Compound; Symmetry; Functional; max. AOFM for longitudinal acoustic waves [10⁻¹⁵ s³/kg]; Maximum n⁷p²/(ρv) for Brillouin scattering [10⁻⁹ m² s/kg]; Pressure coefficient of the mean refractive index [10⁻³ per GPa]; max. stress optical coefficient (SOC) [per TPa]
ZnTe; #181; r2SCAN+rVV10; 9.73; 247; -5.91; 17.25
La4As2O4S5; #1; r2SCAN+rVV10; 234.40; 6489.4; 23.28; 62.31
ordered RbBr0.5Cl2.5; #26; r2SCAN+rVV10; 108.26; 1626.3; 48.47; 98.5
ZnCN2; #166; r2SCAN+rVV10; 1.71; 431; 3.22; 72.4